Simulation summary

According to PBEsol, BaCa$_{2}$ZnO$_{4}$ (Cmmm) (remark: doubtful: the cell and its end members may not have kept one structure) has an enthalpy of mixing ΔH$_{mix}$ from the Cmmm end members Ca$_{3}$ZnO$_{4}$ and Ba$_{3}$ZnO$_{4}$ of 42.16 meV per atom.